At the PET-OMat-S (machine-learned potential) level, Ca<sub>3</sub>Pd<sub>4</sub>Bi<sub>2</sub> (space group #12) shows a G<sub>Hill</sub> of 18.45 GPa, a Hill-averaged Young's modulus of 49.57 GPa, a Hill-averaged Poisson ratio of 0.343, a v<sub>L</sub> (polycrystal) of 3.247 km/s, a polycrystalline shear wave velocity of 1.586 km/s and a Debye temperature Θ<sub>D</sub> from the average sound velocity of 183.3 K.
According to HISS, RbK2NbO4(100) surface (space group I-42m, tetragonal) (11.8 Å thick layer) (remark: doubtful: it includes the strain energy of another functional's geometry) has a γ<sub>surf</sub> of 0.37 J/m^2.
At the DFT-LDA level, Mn<sub>Ta</sub> (site 1 of 2) in TiTaC<sub>2</sub> (space group #166) (Mn doping level: 25%) shows a density of states within about 0.4 eV of the Fermi energy of 0.299 states/eV per atom, an electron spin polarization in an energy window around E<sub>F</sub> of -9.29 %, a total spin magnetic moment of the cell of 1.937 μ_B and a largest atomic spin magnetic moment of 1.877 μ_B.
According to HSE06 hybrid DFT, the (11-20) face of SrAgCu (space group #187) (6.7 Å thick layer) (remark: doubtful: it includes the strain energy of another functional's geometry) has a γ<sub>surf</sub> of 0.70 J/m^2.
According to HISS, the (11-20) surface of MgLa2VO6 (space group R-3) (11.1 Å film) has a theoretical E<sub>g</sub> of 3.79 eV.
At the r2SCAN meta-GGA level, V<sub>In</sub>[0] (site 2 of 5) in ordered In<sub>0.625</sub>Al<sub>0.375</sub>P<sub>0.875</sub>As<sub>0.125</sub> (space group #160) (cell size N<sub>atoms</sub> = 64) shows an average outward relaxation of the first-neighbor shell around the defect of -0.124 Å and a maximum change in position of a host atom of 0.199 Å.
According to HSE06 hybrid DFT, ScAuSnS<sub>2</sub>Se (space group #63) has a theoretical widest band gap in the vicinity of the Fermi level of 0.905 eV and a theoretical energy separation between the highest filled and lowest empty states of 0.905 eV.
According to vdW-DF2, Hf<sub>3</sub>Sc<sub>3</sub>Ru<sub>4</sub>Ni<sub>2</sub> (space group #139) has an average volume per atom of 17.5 Å³ per atom.
At the r2SCAN meta-GGA level, the (10-10) face of ScHf<sub>2</sub>Rh<sub>4</sub>Zn (space group #166) (6.4 Å thick layer) shows a γ<sub>surf</sub> of 2.06 J/m^2.
At the r2SCAN meta-GGA level, the (110) face of VNi<sub>2</sub>Zn (space group #123) (5.4 Å thick layer) shows a theoretical E<sub>g</sub> of 0.00 eV.
At the DFT (PBEsol) level, the (010) face of YNiZn<sub>3</sub> (space group #11) (8.0 Å thick layer) shows a work function of 3.80 eV.
According to SG4, a sheet of Nb2CSe2 has a density of states within about 0.4 eV of the Fermi energy of 0.243 states/eV per atom.
At the HSE06 hybrid DFT level, the (010) face of Mg<sub>3</sub>S<sub>2</sub>Se (space group #9) (18.3 Å thick layer) shows an IP of 6.94 eV.
At the r2SCAN meta-GGA level, the (110) face of Hf<sub>4</sub>ZrC<sub>2</sub>N<sub>3</sub> (space group #12) (9.1 Å thick layer) shows a density of states within about 0.2 eV of the Fermi energy of 0.322 states/eV per atom.
At the r2SCAN meta-GGA level, P<sub>As</sub>[0] (next to 5 Al and 1 Ga) in GaAl<sub>6</sub>P<sub>3</sub>As<sub>4</sub> (space group #2) (cell size N<sub>atoms</sub> = 28) shows a density of states within about 0.4 eV of the Fermi energy of 0.326 states/eV per atom.
At the DFT (PBEsol) level, Zn<sub>In</sub> (site 2 of 2) in Au<sub>15</sub>AgIn<sub>4</sub> (space group #123) (1 out of 8) shows a density of states within about 0.4 eV of the Fermi energy of 0.329 states/eV per atom.
At the r2SCAN meta-GGA level, the (010) face of BeZnSe<sub>2</sub> (space group #26) (13.2 Å thick layer) shows a γ<sub>surf</sub> of 0.47 J/m^2.
At the DFT (PBEsol) level, SrRhZnIn (space group #160) shows a density of states within about 0.4 eV of the Fermi energy of 0.555 states/eV per atom.
At the r2SCAN+D3(BJ) level, the (100) face of LaIrAl<sub>3</sub> (space group #107) (6.4 Å thick layer) shows a theoretical E<sub>g</sub> of 0.00 eV.
At the HSE06 hybrid DFT level, YScAuAg (space group P4mm) shows a density of states within about 0.2 eV of the Fermi energy of 0.553 states/eV per atom and an average Fermi velocity of 5.887 10⁵ m/s.
According to DFT (PBEsol), the (110) surface of Sc4PdIn3 (space group P4/mmm) (7.0 Å film) has a work function of 3.94 eV.
According to N12, the (001) surface of cotunnite-type MnF2 (space group Pnma) (10.3 Å film) (remark: not the ground state; doubtful: the cells may differ in a second way, such as a distortion that only some of them made, so their differences needn't come from the stated change) has an IP of 5.66 eV.
At the DFT (PBEsol) level, a (001)-oriented film of Mg<sub>6</sub>Pt<sub>5</sub>Ag (~14 Å thick ({101} of the parent tetragonal lattice)) shows a density of states within about 0.2 eV of the Fermi energy of 0.287 states/eV per atom.
At the HSE06 hybrid DFT level, Nb<sub>2</sub>Ru<sub>3</sub>Sn<sub>2</sub> (space group #160) shows a theoretical widest band gap in the vicinity of the Fermi level of 0.738 eV and a theoretical energy separation between the highest filled and lowest empty states of 0.738 eV.